Computed values

Compound; Case; Method; Remark; E_ads (negative for stable adsorption) [eV]
imidazole adsorbed on α-cristobalite SiO2(101) with 2.4 OSiMe3 and 2.4 OH per nm²; coverage 0.61 per nm², intact; ωB97M-V//r2SCAN+rVV10; "not checked against measurements; one of several forms of this termination"; -0.89
phenol adsorbed on bare α-Al2O3(0001); undissociated, 0.73 molecules/nm²; HSE06-D3//r2SCAN+rVV10; -; -1.88
RuCp2 adsorbed on fluorinated monoclinic HfO2(001), with 7.6 bridging F per nm²; undissociated, 0.95 molecules/nm²; r2SCAN+rVV10; "not checked against measurements; one of several forms of this termination; the surface is metastable, as it has a lower form"; -0.77
thiophene adsorbed on Si(100)-(2×1), with one OH and one H on each dimer, and every OH on the same side of the row; undissociated, 0.85 molecules/nm²; RPBE-D3//r2SCAN+rVV10; not checked against measurements; -0.42